## LaMg₂Cu [Cmcm]
DFT (r2SCAN) results
ε2 at 0.5 eV excluding the intraband (Drude) term: 49
ε2 at 0.75 eV excluding the intraband (Drude) term: 52
ε2 at 1 eV excluding the intraband (Drude) term: 34
ε2 at 1.25 eV excluding the intraband (Drude) term: 30
ε2 at 1.5 eV excluding the intraband (Drude) term: 36
ε2 at 2 eV excluding the intraband (Drude) term: 22

## Cr₅Ir [P4/mmm]
DFT (r2SCAN) results
absorption cross section per unit volume of a small sphere in water from 400 to 700 nm: 8.1 μm²/μm³
absorption cross section per unit volume of a small sphere in water from 700 to 1350 nm: 2.6 μm²/μm³

## TiFe₆Al₅ [C2/m]
DFT (r2SCAN) results
Ti 3d PDOS at EF (states/eV/Ti atom): 0.33
Fe 3d PDOS at EF (states/eV/Fe atom): 0.82
Al 3p PDOS at EF (states/eV/Al atom): 0.13

## Bi₂CuAlS₅ [Cmc2₁]
DFT (r2SCAN) results
abs(CQ) for Al: 3.72 MHz
frequency of the uppermost Al NQR line: 1.00 MHz

## LaAg₃Ti₄O₁₂ [Im-3]
DFT (r2SCAN) results
unscreened Drude plasma energy: 1.51 eV
lowest bulk plasmon energy: 0.55 eV
above-plasmon transparency window width: 0.66 eV
solar absorptance of an opaque sample: 76 %
visible light transmittance of a 10 nm film: 56 %
mean ε2 over 800–2500 nm (interband only, no Drude term): 0.63

## KLiPdF₆ [P312]
r²SCAN shifted to the HSE06 gap results
refractive index at 589 nm (E ⊥ c): 1.60
refractive index for 589 nm light polarised parallel to the c-axis: 1.57

## Cu₂BeGeTe₄ [I-4]
r²SCAN+rVV10 shifted to the HSE06 gap results
refractive index at 589 nm (E ⊥ c): 2.97
refractive index for 589 nm light polarised parallel to the c-axis: 2.89

## Hf₃Pt₂AuZn₃ [P-62m]
DFT (r2SCAN) results
perceptual lightness L*: 80
CIELAB a*: -4
b* value: 2
C*ab: 4

## Na₃SmDy₂S₆ [C2/m]
DFT (r2SCAN) results
electron DOS mass mde: 1.4 m_0
effective conduction band density of states (300 K): 4e+19 cm^-3
energy difference between the first and second conduction bands: 0.41 eV
mh*: 1.1 m_0
DOS effective mass m*_DOS (holes): 2.3 m_0
effective density of states in the valence band at 300 K: 8.6e+19 cm^-3

## Pu3BrCl7 [P3m1]
r²SCAN+rVV10 results
magnetic moment at the Pu site: 4.96 Bohr magnetons
magnetic moment at the Br site: -0.03 Bohr magnetons

## Sr₃In₂O₅F₂ [I4/mmm]
DFT (r2SCAN) results
electron DOS mass mde: 0.36 m_0
effective conduction band density of states (300 K): 5.4e+18 cm^-3
energy difference between the first and second conduction bands: 1.47 eV
mh*: 0.80 m_0
DOS effective mass m*_DOS (holes): 2.6 m_0
effective density of states in the valence band at 300 K: 1e+20 cm^-3

## TiNb₃O₆ [R-3]
r²SCAN+U results
band gap pressure coefficient: 1.2 meV/GPa
calculated dE_g/d ln V: -0.19 eV
calculated derivative of the smallest direct gap with respect to ln V: -0.81 eV
B: 164 GPa